Simulation summary

Task: estimate the r2SCAN-D4//ωB97X-D3(BJ) result for the gas-phase ion-pair formation e⁻ + TiCl3(SMe) → TiCl2(SMe)⁺ (rearranged) + Cl⁻ + e⁻ (remark: not checked against measurements).
Answer: minimum energy thermochemically required for the reaction at 0 K 8.61 eV